CoAu2CuSn4 (P2/m), -0.75% uniaxial strain along [001] | r2SCAN | longest distance from Co to its first shell of neighbours 2.657 Å | mean transverse strain 0.260 %
Fe-Co compound Fe₃Co₅ (Pmm2), +0.8% biaxial strain parallel to (010) | PBEsol (remark: doubtful) | longest distance from Co to its first shell of neighbours 2.473 Å | strain normal to the (010) plane -0.238 %
Fe-Co-Pt-Ni compound FeCoPtNi (Pmmm), uniaxially strained by -2% along [010] | PBEsol | longest distance from Co to its first shell of neighbours 2.591 Å | mean transverse strain 0.788 %
Fe-Co-Ni compound Fe₇Co₅Ni₂ (P2/m), +2% biaxial strain parallel to (001) | PBEsol | longest distance from Co to its first shell of neighbours 2.920 Å | strain normal to the (001) plane -2.094 %
lanthanum yttrium cobalt phosphide LaYCo₄P₄ (C2/m), +2% biaxial strain parallel to (001) | PBE | longest distance from Co to its first shell of neighbours 2.292 Å | strain normal to the (001) plane -0.890 %
CoNiGeSi (Pmc2₁) | PBEsol | longest distance from Co to its first shell of neighbours 2.364 Å
palladium platinum cobalt oxide PdPtCo₂O₄ (C2/m), +1.5% biaxial strain parallel to (100) | PBEsol | longest distance from Co to its first shell of neighbours 1.901 Å | strain normal to the (100) plane -0.804 %
Mn-Fe-Pt-Co compound MnFePtCo₅ (Pmmm) | PBEsol | longest distance from Co to its first shell of neighbours 2.633 Å